Computed values

VF6⁻ (aq) (singlet with an octahedral ligand arrangement) was studied in ωB97M-V/SMD//B3LYP-D4 with no outer waters, where its Wiberg bond order from V to F equals 0.77.